Computed values

HfZrO in P21/c by r²SCAN => NN Hf–O separation 2.25 Å, NN Zr–O separation 2.29 Å
La2Ga3Ge in Pmm2 by r²SCAN => λ_dip (reflectance) 490 nm, reflectance at the local minimum of the reflection spectrum 41 %